First-principles data

a collision-limit estimate on CCSD(T)//PBE0-D3(BJ) run on gas-phase reaction GeMe3(OPh) → GeMe3 + OPh (remark: not checked against measurements) finished: log10 k∞ (s⁻¹), upper bound, 200 °C = -17.7, log10 k∞ (s⁻¹), upper bound, 300 °C = -11.1, log10 k∞ (s⁻¹), upper bound, 400 °C = -6.6
rev-vdW-DF2//r2SCAN+rVV10 run on OH-covered amorphous SiO2 (4.1 nm⁻²), etch step (*O)2SiF2 + HF(g) + H2O(g) → (*O)SiF3 + *OH + H2O(g) (HF breaking the Si-O back bond, with H2O as the proton's relay), starting geometry around one Si atom: Si-F bonds of 1.58 and 1.58 Å, Si-O bonds of 1.59 and 1.61 Å, in a cell of 1.45 nm² (remark: r2SCAN+rVV10 missed its lab check on barriers; a better way to the gas may need less; one patch of a glass that a learned potential made; one site of one small amorphous model; the reference surface relaxed to a lower form; the surface is metastable, as it has a lower form) finished: overall barrier height with desorption, max(Ej − Ei) for state j after state i = 0.93 eV
LAK on r2SCAN geometries run on amorphous In-Ga-O with In:Ga = 1:2, O atom (bonded to 2 In and 1 Ga; 3.19 Å from the defect) at an O vacancy (charge +2; the missing O was bonded to 4 In; nearest metals In at 2.0 Å, In at 2.2 Å, In at 2.5 Å, Ga at 3.2 Å and In at 3.5 Å) (remark: such values missed their lab check; a learned potential made the glass; includes a lasting rearrangement of the glass) finished: ¹⁷O C_Q = 4.26 MHz
r2SCAN on r2SCAN+rVV10 geometries run on NiSi(010) (clean surface, Pnma indexing, b = shortest axis), Cl atom (bonded to Ta; Cl-Ta 2.35 Å) of intact adsorbed TaCl5, coverage = 0.89/nm2 (remark: the thin slab distorts; the surface is metastable, as it has a lower form; at best metastable, as a reacted form is lower; a charge-transfer final state, so the main line may lie higher) finished: atoms-in-molecules (AIM) charge on Cl with the core vacancy present and its charge counted = 0.02 e, increase in the adsorbate's Bader electron population with the core hole (an overestimate of the charge transfer) = 0.86